1. Ru(0001), with a quarter layer of O in hcp hollows (2×2), F atom (bonded to Ru of the surface) of reacted NF3 (split into FN (on Ru) and 2 × F (on Ru)), coverage 0.99 per nm²: r2SCAN+rVV10 (remark: other products may be lower) fluorine–ruthenium bond distance to the surface 1.91 Å, z coordinate relative to the highest non-hydrogen atom of the slab without adsorbate 0.7 Å